{"formula": "gas-phase dissociative ionization e⁻ + InCl3(OMe2) → InCl3 + Me2O⁺ + 2 e⁻", "xc": "B2GP-PLYP-D3(BJ)//ωB97X-D3(BJ)", "remark": "not checked against measurements", "thermochemical threshold energy at 0 K [eV]": 10.91}